Calculated properties

HISS run on near-interface Ga_Si in a-SiO₂/a-InGaZnO₄ (model 2), a-SiO₂ side, 2.8 Å from interface 1, site with 4 O nearest neighbors (remark: one site in one model; a metastable level in HSE06; involves a charge at which the stack's own anions bond to each other; the same calculation in HSE06 missed its lab check) finished: transition level above valence band of amorphous InGaZnO4 (+1/0) = 1.27 eV
TASK run on substitutional N on an O site near the amorphous Al₂O₃/amorphous InGaZnO₄ interface, a-Al₂O₃ side, 1.4 Å from interface 2, site with 3 Al nearest neighbors (remark: one site in one model; a metastable level in HSE06; includes a wider rearrangement of the stack; not converged with the cell's size; an unsure charge correction; the same calculation in HSE06 missed its lab check) finished: transition level above valence band of amorphous InGaZnO4 (+4/+3) = 2.11 eV
HSE06 run on V_O with added H near the a-HfO₂/a-InGaZnO₄ interface, distance from interface 1 into the amorphous InGaZnO₄: 0.8 Å (remark: one site in one model; one charge is only metastable; the glass itself may hold the carrier; the passivant doesn't stay bonded at the defect; includes a wider rearrangement of the stack; this method missed its lab check) finished: transition level above valence band of amorphous InGaZnO4 (+3/+1) = 3.46 eV